First-principles data

| formula | symmetry | system | method | volume [Å³ per atom] |
|---|---|---|---|---|
| ordered Mg0.5Zn0.5O | P3m1 | ordering with P3m1 symmetry, 33% of pairs unlike | SevenNet-l3i5 (machine-learned potential) | 12.3 |